Simulation summary

Sn3GeO4 in Cm by DFT-LDA => computed Eg (direct) 1.645 eV
rock salt MgSe in Fm-3m by r2SCAN meta-GGA => cell volume per atom 20 A^3/atom
Ni3AgCuIn in P-6m2, at 2.5 GPa by vdW-DF => D(E) averaged from about 0.2 eV below to about 0.2 eV above EF 0.723 states/eV per atom
Pt5NiGe2Si2 in Cm by DFT-LDA => cell volume per atom 15 A^3/atom
WTiSi2 in Pmc2_1 by PET-OMat-S (machine-learned potential) => lowest Γ-point phonon frequency excluding acoustic modes (imaginary reported as negative) 100.8 1/cm
rhombohedral Sb in R-3m, +1% biaxial strain in the (0001) plane by DFT (PBEsol) => E_strain 1.887 meV atom⁻¹, average in-plane stress (tensile positive) 1.001 GPa
C3Si5 in R3m by r2SCAN meta-GGA => cell volume per atom 12 A^3/atom
W3HfS8 in P-6m2, -1% biaxial strain in the (0001) plane by PBE+D3(BJ) => out-of-plane strain normal to (0001) 0.286 %
HfZrSn2Se8, sheet, +1.2% uniaxial strain in its plane, at right angles to a shortest lattice vector by MACE-MPA-0 (machine-learned potential) => E_strain 0.899 meV atom⁻¹, 2D uniaxial stress σ (positive in tension) 0.551 N/m
Al2Cu in P-3m1, +2% biaxial strain in the (0001) plane by DFT (PBEsol) => lattice parameter a 2.889 Å, c-axis length 6.131 Å, mass density 4.404 g cm⁻³, mean distance to the closest neighbouring atom 2.548 Å, shortest Al nearest-neighbour distance 2.548 Å, distance from aluminum to the furthest atom in its first coordination sphere 2.889 Å; vs experiment: unstrained Al2Cu (C16, I4/mcm): density 4.357 g/cm³
HfWC2 in Fd-3m by DFT (PBE) (remark: doubtful) => E − E(R-3m ordering) 10.29 meV atom⁻¹
WMoS2Se2 in Pm by GFN1-xTB (tight binding) (remark: doubtful: it relaxed to a cell whose proportions differ from the given one's by over 8%) => cell volume per atom 18 A^3/atom
K2AgCoF6 in Fm-3m by DFT (PBEsol) (remark: doubtful: the average over energy may be far from the value at the Fermi level itself, and can even change the other way) => D(E) averaged from about 0.2 eV below to about 0.2 eV above EF 0.981 states/eV per atom
ordered Hf0.5Zr0.5Se2 in P-4m2 by GW (G₀W₀@LDA) => computed Eg (direct) 0.631 eV
Ta5VN6 in P-6, -0.5% uniaxial strain along [1-100] by r2SCAN meta-GGA => D(E) averaged from about 0.4 eV below to about 0.4 eV above EF 0.155 states/eV per atom, E_strain 0.423 meV atom⁻¹, applied uniaxial stress (σ > 0 for tension) -2.230 GPa
PtS2, free-standing 2D crystal by HSE06 hybrid DFT => electron affinity 4.3 eV
Ca3Hf3Al2C2 in P-4m2 by DFT (PBE) => cell volume per atom 21 A^3/atom
Co2NiAl in Pmmm by DFT (PBEsol) => cell volume per atom 11 A^3/atom
Fe2Co3Ni3 in Pmmm by DFT (PBEsol) => magnetic moment per atom 1.5 μ_B/atom
ordered In0.5Ga0.5S in P-6m2 by r2SCAN+D3(BJ)-ATM => electron band mass 0.20 m0
KBaHfNbO6 in F-43m by r2SCAN meta-GGA (remark: doubtful) => hole effective mass (harmonic mean over directions) 1.411 m0
WGeSiO6 in P2, +1.6% biaxial strain in the (010) plane by rev-vdW-DF2 => cell volume per atom 17 A^3/atom
CaCoO2 in P4/mmm, +1% uniaxial strain along [100] by DFT (PBE) => magnetic moment per atom 0.5 μ_B/atom
Mn6GaSn in P-6m2, +1.6% uniaxial strain along [0001] by DFT (PBEsol) => cell volume per atom 12 A^3/atom